Computed values

Sr3BiAs (space group Pmmn)
functional: r²SCAN+rVV10
C$_{11}$: 69.7 GPa
C$_{12}$: 16.7 GPa
C$_{13}$: 32.3 GPa
C$_{22}$: 59.2 GPa
C$_{23}$: 16.4 GPa
C$_{33}$: 56.5 GPa

orthorhombic Sc$_{2}$ZrN$_{3}$ (space group Immm, No. 71)
functional: r2SCAN meta-GGA
shear modulus G: 176 GPa
E: 421 GPa
Poisson ratio (ν): 0.20
theoretical density: 5.33 g/cc
bulk modulus: 231 GPa
universal anisotropic index: 0.00